Calculated properties

Compound & Symmetry & Functional & Remark & Energy of mixing ΔE_mix (reference states: Ba2CaAl2P4 and Ba2CaGa2P4, both in space group C2/m) [meV/atom] \\
\hline
monoclinic GaAlCaBa2P4 & Cm & TPSS & doubtful: it includes the strain energy of another functional's geometry & 0.491 \\